Al2GaN3 (C222), (100) in-plane biaxial strain of +2% | DFT (r2SCAN) | longest distance from N to its first shell of neighbours: 1.965 Å | strain normal to the (100) plane: -2.247 %
ordered Ga1.5Al0.5NAs (Cmm2) | DFT-PBEsol | longest distance from N to its first shell of neighbours: 2.069 Å
ordered In0.25Ga0.75N (Amm2), (010) in-plane biaxial strain of -1% | DFT-PBE | longest distance from N to its first shell of neighbours: 2.132 Å | strain normal to the (010) plane: 0.621 %
Nb3Ti2CN4 (Immm) | DFT-PBEsol | longest distance from N to its first shell of neighbours: 2.195 Å
InSc5N6 (P2/m), -2% [010] uniaxial strain | DFT-PBE | longest distance from N to its first shell of neighbours: 2.362 Å | mean transverse strain: 0.413 %
ordered Ga0.5Al0.5N (Pmn21), at 4 GPa | DFT-PBEsol | longest distance from N to its first shell of neighbours: 1.942 Å | change in volume: -1.942 %
ordered Sc0.75Al0.25N (Pmmm), (100) in-plane biaxial strain of +1.5% | DFT (r2SCAN) | longest distance from N to its first shell of neighbours: 2.287 Å | strain normal to the (100) plane: -0.590 %
Sc2InAlN4 (Pmmm), +1.5% biaxial strain in the (001) plane | DFT-PBE | longest distance from N to its first shell of neighbours: 2.369 Å | strain normal to the (001) plane: -0.665 %
AlB3N4 (Pmm2) | PBE+D3(BJ) | longest distance from N to its first shell of neighbours: 1.583 Å
In3GaAl2N6 (Cm), -1% uniaxial strain along [100] | DFT-PBEsol | longest distance from N to its first shell of neighbours: 2.176 Å | mean transverse strain: 0.267 %
InAl2N3 (Cmc21), (001) in-plane biaxial strain of +1.5% | DFT-PBE | longest distance from N to its first shell of neighbours: 1.929 Å | strain normal to the (001) plane: -0.905 %
Mo2WHfN4 (P2/m), (100) in-plane biaxial strain of +1% | DFT-PBE | longest distance from N to its first shell of neighbours: 2.265 Å | strain normal to the (100) plane: -0.688 %